Computed values

## Mn2PdGe (P4/mmm)
WC results
remark: doubtful: the result may owe much to the strain of another method's geometry
magnetic moment per atom: 1.64 μB/atom